{"compound": "Sc2Ag2Al", "space_group": "Cmmm", "method": "PBEsol", "computed bandgap energy [eV]": 0.0}
{"compound": "CdBr2", "space_group": "R-3m", "system": "sheet, 2 layers", "method": "HSE12s", "computed bandgap energy [eV]": 4.5}
{"compound": "CoFeTa4(100) surface", "space_group": "I422, no. 97", "system": "t_film = 9.0 Å", "method": "r2SCAN", "computed bandgap energy [eV]": 0.0}
{"compound": "Zn6Ag3Au2", "system": "(001)-oriented film, film thickness ~10 Å, plane indexed on the ordered lattice, Hg replacing the outermost Au atoms", "method": "HISS", "computed bandgap energy [eV]": 0.0}